formula, symmetry, system, functional, remark, enthalpy referenced to the hexagonal wurtzite (WZ) structure [meV atom⁻¹]
zinc-blende cadmium sulfide, F-43m, at 3 GPa, revPBE, doubtful: it includes the strain energy of another functional's geometry, 1.17
NaCl-type magnesium telluride, -, at 3 GPa, MACE-MPA-0 (machine-learned potential), -, -53.99
tetragonal SiGe, I-4m2, at 2 GPa, PET-OMat-S (machine-learned potential), -, 261.2
hexagonal AlSb (aluminum antimonide), P6_3/mmc, at 0.5 GPa, PET-OMat-S (machine-learned potential), -, 180.3
zinc-blende GaSb, F-43m, at 2 GPa, WC, -, -9.43
AlN, P-6m2, at 3 GPa, PBE, -, 788.5
hexagonal InN (indium nitride), P-6m2, at 3 GPa, PET-OMat-S (machine-learned potential), -, 501.3